DFT results

Within r2SCAN+rVV10, Sb₄SiTe₇ in P-3m1 is found to have a nearest neighbours (Si–Te) of 2.92 Å and a nearest neighbours (Sb–Te) of 2.99 Å.
Within r2SCAN+rVV10, Ga₂SeS₂ in I4₁md is found to have a nearest neighbours (Ga–S) of 2.28 Å and a nearest neighbours (Ga–Se) of 2.35 Å.